Calculations on the aqueous equilibrium [Ru(C3H3O4)(H2O)4]²⁺ ⇌ [Ru(C3H2O4)(H2O)4]⁺ + H⁺ (ligand, in any protonation state: malonate) with ωB97M-V/SMD//B3LYP-D4 with no outer waters and a literature proton hydration energy (remark: this method missed its lab check; the method's mean absolute error on like measurements is 4.1 log units) yield a pKa at 25 °C of -5.7 and a standard Gibbs energy of reaction at 25 °C of -32.3 kJ/mol.
Calculations on the reaction AlEt3 → AlEt2* + Et* (AlEt3 = triethylaluminium) at a full inhibitor layer of butanethiol (bound by BuSH → C4H9S* + ½ H2; 5.9 per nm²) on Mo (110), bare (1.54 nm² periodic slab model) with r²SCAN+rVV10 (remark: not checked against measurements; a higher saddle may lie on the way; an unconfirmed saddle; the inhibitors move aside, over an unknown barrier) yield a transition-state energy (relative to the separated reactants) of 2.60 eV, an activation barrier (from the adsorbed state) of 3.15 eV and a shift of the transition-state energy by the inhibitor (inhibited less uninhibited surface, each at its best site) of 5.10 eV.
With rev-vdW-DF2//r²SCAN+rVV10, we obtain for the etch step CHF3(g) → CF2 (near the surface, with no covalent bond to it) + F (on 1 Ga) + H (on 1 N) (CHF3 breaking its C-F bond) on adsorbate-free GaN(10-10) (lateral cell size: 0.99 nm²) (remark: not checked against measurements) an adsorption energy before reaction (negative if bound) of -0.43 eV and a reaction energy (from the separated reactants to the product) of -0.06 eV.
With harmonic transition-state theory on r²SCAN+rVV10//rev-vdW-DF2, we obtain for the surface dissociation step AlH2(CH2CHCH2)* + * → AlH(CH2CHCH2)* + H* on Al/Ni-terminated NiAl(110) (remark: the same calculation in rev-vdW-DF2 missed its lab check on barriers) a log10 of the forward rate constant in s⁻¹ (200 °C) of 13.0, a log10 of the forward rate constant in s⁻¹ (300 °C) of 13.1, a log10 of the forward rate constant in s⁻¹ (400 °C) of 13.1, a log10 of the backward rate constant in s⁻¹ (300 °C, per site at unit coverages) of 10.1 and a log10 of the reaction probability per collision from the gas (300 °C) of 0.0.
Calculations on RuCl2(CO)2(ads) → RuCl2(CO)(ads) + CO(ads) on RuAl(100) with Al termination with rev-vdW-DF2 (remark: this method puts whole depositions too far uphill) yield a reaction energy (each species adsorbed separately) of 0.82 eV.
Calculations on a freestanding (010) thin film (t = 0.18 nm) of Ni2Si in Pnma (thickness of 1 atomic plane) with PBEsol on rescaled r²SCAN geometries (remark: not checked against measurements) yield an excess energy over the bulk crystal (0 K) of 1.572 eV/atom and an excess energy per nominal surface area (0 K) of 2.19 J/m².
With DFT-r2SCAN, we obtain for S_O in baddeleyite-type HfO2 (ground-state configuration in each charge state) (remark: the supercell may bias an open shell's anisotropy; not checked against measurements) a lowest principal value of the elastic dipole (positive if it expands the crystal) (charge -1, Fermi level at the valence band top) of 1.0 eV, a middle principal value of the elastic dipole (positive if it expands the crystal) (charge -1, Fermi level at the valence band top) of 10.2 eV and a highest principal value of the elastic dipole (positive if it expands the crystal) (charge -1, Fermi level at the valence band top) of 23.0 eV.
With CCSD(T)//ωB97X-D3(BJ), we obtain for IrFCl2⁺ formation from gas-phase IrFCl3 (e⁻ + IrFCl3 → IrFCl2⁺ + Cl + 2e⁻) (remark: not checked against measurements; a ground state's spin is unsure) a thermochemical threshold energy at 0 K of 12.15 eV.